Crystal & Space group & System & Method & Remark & Result \\
\hline
short-circuited TiB$_2$(0001)/GaN(0001)/TiB$_2$(0001) capacitor with a wurtzite film and B-terminated electrodes & - & thickness = 8 cation planes, misfit strain applied to the AlB$_2$-type TiB$_2$ electrodes, abrupt interfaces and a single domain assumed & PBEsol with a finer k-mesh on r2SCAN+rVV10 geometries & the same calculation in HSE06 missed its lab check; the electrode is strained by up to 5.2%; carriers spilled into the film in r2SCAN+rVV10, so barriers and fields reflect a pinned band edge, not the interface; in GaN, electron barriers came out too high and hole barriers too low & conduction-band offset from the electrode Fermi level (P away from the interface) -0.23 eV; conduction-band offset from the electrode Fermi level (P toward the interface) 1.14 eV; hole barrier height for polarization directed away from the interface 2.11 eV; Φ$_p$ (P pointing toward the interface) 0.73 eV \\
unsupported 5-cation-layer (011) slab cleaved from ferroelectric o-HfO$_2$ (Pca21) & - & polar axis [001], no adsorbates & r2SCAN on r2SCAN+rVV10 geometries & not checked against measurements & ΔE$_{bulk}$ of the parent phase relative to the m-phase (P21/c) 61.7 meV per cation; vacuum-level shift on going from the negatively to the positively polarised face -1.55 eV \\
cyclo[CH(SiH$_3$)CHCHCHCH]* → cyclo[CH(SiH$_2$)CHCHCHCH]* + H* on the Si-terminated (111) surface of NiSi$_2$ & - & - & r2SCAN+rVV10//rev-vdW-DF2 & the same calculation in rev-vdW-DF2 missed its lab check & activation energy (E$_a$) relative to the adsorbed reactant state 1.47 eV; energy of the activated complex relative to the reactant in the gas phase -0.01 eV \\
cubic Mo & Im-3m & nickel replacing molybdenum at the pure edge (1/2)⟨111⟩ dislocation, 1/2⟨111⟩(110) slip system, dislocation line along ⟨112⟩, one defect every 7.7 Å along the dislocation & r2SCAN on PBEsol geometries & this method missed its lab check in other metals & binding energy to the dislocation (positive = attractive) 1.57 eV \\
Si(001)-2×1 with all other surface sites capped by H & - & band of the antisymmetric N-H stretch of NH2 bonded to Ge (one mode per cell) at the reacting site after the step NH3(g) → NH2* + H* (at the two atoms of one dimer (bare Ge and bare Ge)), A$_{cell}$ = 2.4 nm² & r2SCAN+rVV10 & the product may have lower forms & average length of the bonds undergoing the stretching vibration 1.014 Å; axial component of the bond's Cartesian interatomic force constant 41.5 eV/Å² \\
bare, unpassivated (001) surface of the C54 polymorph of TiSi$_2$ & - & C atom (bonded to 2 H, C and Zn, and to Ti of the surface; one of 2 alike) of intact adsorbed ZnEt2, areal coverage of 0.64 per square nanometer & r2SCAN on r2SCAN+rVV10 geometries & the thin slab distorts; the surface is metastable, as it has a lower form & ground-state q$_{Bader}$(C) -0.30 e; final-state Bader charge of C, including the core-hole charge -1.13 e; Bader electrons gained by the adsorbate upon core-hole creation (overestimates the charge transfer) 0.51 \\
loss of one H atom from adsorbed CHCHC to the Ir(211) surface, leaving CCHC* and H* & - & - & harmonic transition-state theory on r2SCAN+rVV10//rev-vdW-DF2 & the same calculation in rev-vdW-DF2 missed its lab check on barriers & lg(k$_{fwd}$/s⁻¹) at 200 °C 1.5; lg(k$_{fwd}$/s⁻¹) at 300 °C 3.5; lg(k$_{fwd}$/s⁻¹) at 400 °C 5.0; lg(k$_{rev}$/s⁻¹) at 300 °C, site-normalised, unit coverages 4.5 \\
the reaction Al(CH3)3F* → Al(CH3)2F* + CH3* on Al-terminated Al3Ti(110) & - & - & harmonic transition-state theory on rev-vdW-DF2 & this method missed its lab check on barriers & lg(k$_{fwd}$/s⁻¹) at 200 °C 9.9; lg(k$_{fwd}$/s⁻¹) at 300 °C 10.3; lg(k$_{fwd}$/s⁻¹) at 400 °C 10.7; lg(k$_{rev}$/s⁻¹) at 300 °C, site-normalised, unit coverages 6.5 \\
4H-SiC & - & W interstitial (W$_{\mathrm{i}}$), 4H polytype, charge 0, atom: Si with 4 C at 1.78 to 1.88 Å, 4.0 Å from the defect & HSE06 ΔSCF on r2SCAN geometries & such values missed their lab check; the frozen core may make Si's shifts 10 to 20% too large & Si 2p core-level shift relative to the same site in the perfect crystal -0.23 eV; ΔE$_B$(Si 2p) relative to the perfect-crystal Si site average -0.25 eV \\
wurtzite ZnO & P6$_3$mc & vacant O site (Va$_{\mathrm{O}}$), charge +1, spin 1/2, about C3v symmetry, nucleus: Zn with 4 O at 1.96 to 2.00 Å, 3.17 Å from the atom with the most spin, mean of 6 alike & DD-PBE0 on HSE06 geometries & this charge is never the stable one; the isotropic part lacks core polarization & a$_{iso}$(⁶⁷Zn) 2.57 MHz; ⁶⁷Zn anisotropic hyperfine constant b (A∥ = a + 2b) 0.25 MHz \\
hexagonal TaN & P-6m2 & WC-type, [0001] tension under a constant hydrostatic pressure of 4 GPa, other stress components relaxed, stress and strain relative to the hydrostatic state & r2SCAN meta-GGA & past the first instability in r2SCAN & true stress at 32.5% elongation 126.4 GPa; true stress at 35% elongation 125.0 GPa; true stress at 37.5% elongation 121.9 GPa \\
electron-attachment-induced cleavage of vapor-phase IrH$_2$Cl$_2$ into neutral IrH$_2$Cl and the atomic chlorine anion & - & - & r2SCAN-D4//ωB97X-D3(BJ) & not checked against measurements & reaction threshold energy from thermochemistry at 0 K 0.11 eV \\